DFT results

rev-vdW-DF2//r²SCAN+rVV10 gives MoO2Cl2 adsorbed on a full inhibitor layer of dichlorodimethylsilane (bound by SiMe2Cl2 + H* → SiC2H6Cl* + HCl; 3.6 per nm²), less one molecule per cell, on amorphous Al₂O₃ with 7.2 OH/nm² (simulation cell cross-section 1.11 nm²) (remark: not checked against measurements; one patch of a glass that a learned potential made; the slab has a lower form) a molecular adsorption energy (negative if bound) of -0.54 eV.
optB88-vdW//r²SCAN+rVV10 gives HfCl4 adsorbed on a full inhibitor layer of dichlorodimethylsilane (bound by SiMe2Cl2 → SiC2H6* + 2 Cl*; 2.0 per nm²), less one molecule per cell, on clean W(110) (simulation cell cross-section 1.48 nm²) (remark: not checked against measurements; the inhibitors move aside, over an unknown barrier) a molecular adsorption energy (negative if bound) of -2.69 eV.
HSE06-D3(BJ)//r²SCAN+rVV10 gives tetrakis(dimethylamido)titanium adsorbed on a full inhibitor layer of acetic acid (bound by AcOH + OH* → C2H3O2* + H2O; 3.4 per nm²), less one molecule per cell, on amorphous SiO2 with 4.1 OH per nm² (1.45 nm² cell) (remark: not checked against measurements; one patch of a glass that a learned potential made; the slab has a lower form) a molecular adsorption energy (negative if bound) of -0.86 eV.
r²SCAN+rVV10 predicts that bis(ethylcyclopentadienyl)ruthenium adsorbed on a full inhibitor layer of trimethoxy(phenyl)silane (bound by SiPh(OMe)3 → SiC8H11O2* + CH3O*; 1.1 per nm²) on pristine TiN(100) (simulation cell cross-section 1.78 nm²) (remark: not checked against measurements) has a molecular adsorption energy (negative if bound) of -1.04 eV.
rev-vdW-DF2//r²SCAN+rVV10 predicts that BCl3 adsorbed on amorphous Si2N2O with 1.7 NH2, 3.4 OH and 3.4 NH per nm² (1.18 nm² cell) (remark: not checked against measurements; includes a surface proton's move; one patch of a glass that a learned potential made; the slab has a lower form) has a molecular adsorption energy (negative if bound) of -1.46 eV.
optB88-vdW//r²SCAN+rVV10 predicts that bis(ethylcyclopentadienyl)ruthenium adsorbed on a full inhibitor layer of acetic acid (bound by AcOH → C2H3O* + O* + ½ H2; 3.9 per nm²), less one molecule per cell, on bare Mo(110) (1.54 nm² cell) (remark: not checked against measurements) has a molecular adsorption energy (negative if bound) of -1.37 eV.
optB88-vdW//r²SCAN+rVV10 gives trichloro(cyclopentadienyl)hafnium adsorbed on a full inhibitor layer of bis(dimethylamino)dimethylsilane (bound by SiMe2(NMe2)2 + H* → SiC4H12N* + C2H7N; 1.7 per nm²) on amorphous HfO₂ with 6.7 OH/nm² (simulation cell cross-section 1.19 nm²) (remark: not checked against measurements; one patch of a glass that a learned potential made) a molecular adsorption energy (negative if bound) of -0.73 eV.
r²SCAN+rVV10 gives H2O adsorbed on a full inhibitor layer of acetylacetone (enol) (bound by Hacac → C5H7O2* + ½ H2; 2.7 per nm²) on clean Cu(111) (simulation cell cross-section 1.48 nm²) (remark: this method missed its lab check on layers' densities and losses; includes a rearrangement of the surface) a molecular adsorption energy (negative if bound) of -0.76 eV.
r²SCAN+rVV10 gives Hf(NO3)4 adsorbed on a full inhibitor layer of acetic acid (bound by AcOH + NH2* → C2H3O2* + NH3; 4.3 per nm²), less one molecule per cell, on NH₂/NH-terminated amorphous Si₃N₄ (4.3 NH₂/nm², 4.3 NH/nm²) (simulation cell cross-section 1.16 nm²) (remark: not checked against measurements; one patch of a glass that a learned potential made; the slab has a lower form) a molecular adsorption energy (negative if bound) of -1.47 eV.
optB88-vdW//r²SCAN+rVV10 gives MoCl5 adsorbed on a full inhibitor layer of pyridine (bound by pyridine → pyridine*; 2.5 per nm²), less one molecule per cell, on clean Ru(0001) (simulation cell cross-section 1.57 nm²) (remark: not checked against measurements) a molecular adsorption energy (negative if bound) of -5.19 eV.
HSE06-D3(BJ)//r²SCAN+rVV10 gives H2O adsorbed on a full inhibitor layer of (dimethylamino)trimethylsilane (bound by SiMe3(NMe2) + H* → SiC3H9* + C2H7N; 2.7 per nm²) on a-MoO₃ surface (4.1 OH nm⁻²) representing the native oxide of molybdenum (simulation cell cross-section 1.46 nm²) (remark: r2SCAN+rVV10 missed its lab check on layers' densities and losses; one patch of a glass that a learned potential made) a molecular adsorption energy (negative if bound) of -0.29 eV.
optB88-vdW//r²SCAN+rVV10 predicts that HfCl4 adsorbed on a full inhibitor layer of (dimethylamino)trimethylsilane (bound by SiMe3(NMe2) + H* → SiC3H9* + C2H7N; 3.4 per nm²) on amorphous TiO₂ with 4.1 OH/nm² (simulation cell cross-section 1.46 nm²) (remark: not checked against measurements; it binds more strongly between the inhibitors; one patch of a glass that a learned potential made) has a molecular adsorption energy (negative if bound) of -0.60 eV.